Calculated properties

ZrZnBa2S5 [Cmc21, orthorhombic] by HSE06+SOC → intrinsic Seebeck coefficient along the c axis at 900 K -432 uV/K
C28H20Fe2N4O20Sr [P-1, triclinic] by r2SCAN+SOC → magnetocrystalline anisotropy constant 0.021 MJ/m³, magneto-crystalline anisotropy energy E_MCA 0.051 meV per magnetic atom
Ca8P2N3 [C2/m, monoclinic] by DFT (r2SCAN) → calculated E_g 0.2 eV
single-layer HfSe2 on a Re(0001) electrode by r2SCAN+rVV10 → ΔE_vac on adding the sheet -0.375 eV
AuAgBa4I2 [P2/m, monoclinic], Au-197 Mossbauer data by r2SCAN+rVV10 → QS(Au) -0.51 mm/s, principal EFG component V_zz at the Au site -4.79 ×10²¹ V/m², gold electric field gradient (EFG) asymmetry parameter 0.25
LaPt2B [P6222] by DFT (r2SCAN) → 298 K rms displacement ⟨u_c²⟩^(1/2) of lanthanum atoms 0.084 Å, 298 K rms displacement ⟨u_⊥c²⟩^(1/2) of lanthanum atoms 0.083 Å, 298 K rms displacement ⟨u_c²⟩^(1/2) of platinum atoms 0.088 Å, 298 K rms displacement ⟨u_⊥c²⟩^(1/2) of platinum atoms 0.090 Å, 298 K rms displacement ⟨u_c²⟩^(1/2) of boron atoms 0.099 Å, 298 K rms displacement ⟨u_⊥c²⟩^(1/2) of boron atoms 0.088 Å
Er3Al5O12 [Ia-3d], at 300 K by DFT (r2SCAN) → upper cut-off frequency enclosing 50% of the integrated spectral thermal conductivity κ(ω) 55 cm-1, upper cut-off frequency enclosing 90% of the integrated spectral thermal conductivity κ(ω) 149 cm-1
IrMn3Nb2 [C2, monoclinic] by DFT (r2SCAN) → total magnetic moment per atom 0.0 μ_B/atom
BiAu2Pd3 [Cmmm, orthorhombic] by DFT (r2SCAN) → principal EFG component V_zz at the Au site -7.94 ×10²¹ V/m², gold electric field gradient (EFG) asymmetry parameter 0.26, Au quadrupolar coupling magnitude 105 MHz, frequency of the uppermost Au NQR line 53.1 MHz
Ti3ScMg2S8 [R-3m, rhombohedral] by DFT (r2SCAN) → mean-field transition temperature T_MF 158 K, Curie–Weiss temperature 149 K
ordered inverse spinel TiMg2O4, electrons in the conduction band by r2SCAN+SOC (remark: The electrons are so heavy that they may hop rather than move in bands, which the calculation assumes) → peak τ-scaled power factor σS²/τ at 900 K 15 ×10¹⁰ W/(m K² s)
GaCuTeS [I212121, orthorhombic] by DFT (r2SCAN) → h⁺ polaron eff. mass 0.48 m_0